{"compound": "(110)-oriented silicon with hydrogen surface termination outside the reaction site", "system": "band of the bend of SiH bonded to three Si (4 modes per cell) at the reacting site before the step SiH3* → SiH* + H2(g) (at two bonded surface atoms (Ge-SiH3 and Ge-H)), supercell cross-section 1.3 nm²", "method": "PBEsol", "harmonic vibrational frequency (intensity-weighted average) [cm-1]": 589}
{"compound": "gas-phase dissociative electron attachment e⁻ + n-C3F7OCH3 → C2F5 + CH3OCF2⁻ (rearranged)", "system": "parent molecule: heptafluoropropyl methyl ether", "method": "PBE0-D3(BJ)//ωB97X-D3(BJ)", "remark": "not checked against measurements", "thermodynamic energy threshold E_thr at 0 K [eV]": -0.09}